compound	space group	method	result
NiAu₂(NH₃)₂(CN)₄	C2/c, monoclinic	r²SCAN+rVV10	single-crystal elastic constant C46 -1.9 GPa
Rh₂FeW	I4/mmm, tetragonal	r2SCAN	intraband plasma frequency 5.82 eV; √⟨v_F²⟩ 5.55 ×10⁵ m/s; bulk resistivity × electron mean free path 8.75 ×10⁻¹⁶ Ω m²; smallest principal plasma frequency 5.76 eV; ħω_p (max) 5.94 eV; ρλ along the most favorable axis 8.66 ×10⁻¹⁶ Ω m²
Ga₂Zr₆C	P2₁/c, monoclinic	r2SCAN	E_form -0.51 eV atom⁻¹
PtNi₃Y₂Si₄	P4̄m2, tetragonal	r2SCAN	log-log slope of magnetic moment versus volume 1.72; bulk modulus 154 GPa
MnRuPtAl	F-43m	r2SCAN	log-log slope of magnetic moment versus volume 0.45; bulk modulus 206 GPa
SnIn₆I₈	R3̄, rhombohedral	r²SCAN+rVV10	I 5p PDOS per atom integrated over occupied states 5.2; normalized first moment of the occupied I 5p projected density of states about the VBM -2.25 eV
calcium nitride chloride	R3̄m, rhombohedral	r²SCAN shifted to the HSE06 gap	refractive index extrapolated to infinite wavelength 2.04; high-frequency relative permittivity 4.15; real part of the complex refractive index at 589 nm 2.12; Δn(λ → ∞) 0.010; birefringence at 589 nm 0.007; Abbe value 17
TbInSnCl6	P312	r²SCAN+rVV10	energy separation between the two highest valence bands 0.94 eV